DFT results

We ran CHGNet 0.3.0 (machine-learned potential) on Ti4CN3 (Cmmm) (+2% biaxial strain in the (001) plane) and found that its V/N is 9.9 Å^3/atom.